compound  space group  method  remark  result
Ba3ZrTi2O9  Cmmm  DFT-PBE  -  average volume per atom 13.7 Å3/atom
cubic Na3Cd  Fm-3m, no. 225  PET-OMat-S (machine-learned potential)  -  lowest zone-center optical phonon frequency (negative if imaginary) 66.24 cm^-1
monoclinic Zr3TiO6Te2  Pm, no. 6  rSCAN  doubtful: it includes the strain energy of another functional's geometry  formation energy -2.81 eV per atom
hexagonal ZrRh3B2  P6/mmm, no. 191  SevenNet-l3i5 (machine-learned potential)  -  bulk elastic modulus 231 GPa